Simulation summary

HSE06 predicts that the vacancy-Sr pair (v_O–Sr_Hf) in HfO2 [Pca21] (charge +1, spin 1/2, on the O site with 3 Hf at a mean 2.10 Å, about C1 symmetry, nucleus: Hf with 7 O at 2.07 to 2.23 Å, 2.07 Å from the atom with the most spin) (remark: this charge is never the stable one; the electron may be partly the host's own; the isotropic part lacks core polarization) has a hafnium-177 hyperfine interaction tensor eigenvalue closest to zero of -11.5 MHz, a ¹⁷⁷Hf A-tensor eigenvalue of intermediate magnitude of -12.6 MHz and a hafnium-177 hyperfine interaction tensor eigenvalue farthest from zero of -14.1 MHz.